Computed values

| crystal | symmetry | case | method | remark | BEEF-vdW energy relative to the mixture of competing phases [meV atom⁻¹] |
|---|---|---|---|---|---|
| Li4ZnPF3 | Cmcm | compare: mixture | BEEF-vdW against the same mixture | relaxed again to a b axis 13% longer than its try's | 74 |
| perovskite-type Sc3InB | - | compare: mixture | BEEF-vdW against the same mixture | - | 93 |
| SrPd2Ag3 | P6/mmm | compare: mixture | BEEF-vdW against the same mixture | - | -8 |
| hexagonal Sc2NS | P63/mmc, #194 | compare: mixture | BEEF-vdW against the same mixture | - | 22 |
| orthorhombic zirconium titanium nitride (ZrTiN) | Cmmm, #65 | compare: mixture | BEEF-vdW against the same mixture | - | 27 |
| orthorhombic HfReTc intermetallic | Imma, #74 | compare: mixture | BEEF-vdW against the same mixture | - | 38 |
| cubic Li3OCl (lithium oxychloride) | Pm-3m, #221 | compare: mixture | BEEF-vdW against the same mixture | - | 20 |
| hexagonal CaSiB | P-6m2, #187 | compare: mixture | BEEF-vdW against the same mixture | - | 98 |
| tetragonal RuOsIrBe intermetallic | P4mm, #99 | compare: mixture | BEEF-vdW against the same mixture | - | 95 |
| Ta5AlC4 | R-3m | compare: mixture | BEEF-vdW against the same mixture | - | 54 |
| tetragonal K3Li2Au intermetallic | P4/nmm, #129 | compare: mixture | BEEF-vdW against the same mixture | - | 67 |